P at the Σ19 (116)[1-10] STGB in bcc Mo, most stable interstitial site, one solute atom per 0.61 nm² | r²SCAN (remark: this method missed its lab check) | segregation energy from a substitutional site in bulk Mo (negative if bound) -2.32 eV
α-cristobalite SiO2(101) with 4.9 single silanols per nm², etch step (*O)SiF3 + PF3(g) → *OPF2 + SiF4(g) (PF3 breaking the last Si-O back bond; once the site has reacted with 2 HF), 1.63 nm² cell | r²SCAN+rVV10 | change in the cell's outward dipole (after the step, with any gaseous product gone, from the surface before the step) 0.06 e Å
sandwich of non-crystalline HfO2 between TiN(001) slabs (oxygen content raised by 5.2 atoms per nm²), Hf atom (bonded to 6 O at 2.06 to 2.33 Å and 1 N at 2.44 Å; 3.4 Å from the defect's centre; 3.4 Å into the amorphous HfO2 from the electrode's outer plane) at C on O's site (in the electrode's outer plane) in a stack | PBEsol ΔSCF on r²SCAN geometries (remark: atoms' shifts narrowly missed their lab check; one small model of the interface; the stack has a lower, rebuilt form; includes a wider rearrangement of the stack; atoms move off their sites; the frozen core made Hf's shifts 21% too large in test molecules) | core-level Hf 4f binding-energy shift (relative to the same atom without the defect) -0.08 eV | initial-state part of the Hf 4f shift (relative to the same atom without the defect) -0.02 eV | final-state (screening) part of the Hf 4f shift (relative to the same atom without the defect) -0.06 eV
hydroxyl-covered wurtzite-type ZnO(0001) bearing 5.6 bridge-bonded OH groups per square nanometer, adsorbed product of the step O-H* + Hf(NMe2)4 → O-Hf(NMe2)3* + HNMe2, coverage 0.92 per nm² | r²SCAN on r²SCAN+rVV10 geometries (remark: the slab has an unscreened polarization field; the product may have lower forms) | shift of the vacuum level by the adsorbate (relative to the adsorbate-free surface) 0.96 eV
gaseous TiCl2(OEt), name: dichloro(ethoxo)titanium | CCSD(T)//ωB97X-D3(BJ) (remark: not checked against measurements) | vertical electron affinity 0.83 eV | adiabatic electron affinity 1.19 eV | anion vertical detachment energy 1.68 eV
gas-phase reaction YCl3 → YCl2 + Cl | a collision-limit estimate on ωB97M(2)//PBE0-D3(BJ) (remark: not checked against measurements) | log10 of an upper bound on the high-pressure rate constant in s⁻¹ (200 °C) -39.0 | log10 of an upper bound on the high-pressure rate constant in s⁻¹ (300 °C) -29.2 | log10 of an upper bound on the high-pressure rate constant in s⁻¹ (400 °C) -22.3
reaction 3 Rh(C2H4)2Cp(g) + 4 SiH4(g) → Rh3Si4(s) + 3 CpH(g) + 6 C2H4(g) + 13/2 H2(g) | r²SCAN+rVV10//rev-vdW-DF2 (remark: this method missed its lab check, putting depositions too far uphill) | electronic reaction energy -4.45 eV | reaction free energy with each gas at 1 bar (200 °C) -10.17 eV | reaction free energy with each gas at 1 bar (300 °C) -11.30 eV | reaction free energy with each gas at 1 bar (400 °C) -12.41 eV
titanium aluminide (P4/mmm, No. 123), V_Ti–F complex | r²SCAN (remark: not checked against measurements; run without spin, though r2SCAN would give the crystal moments) | log10 of the vacancies per host atom needed to trap half of the F (100 °C) -15.5 | log10 of the vacancies per host atom needed to trap half of the F (400 °C) -9.1 | log10 of the vacancies per host atom needed to trap half of the F (800 °C) -6.1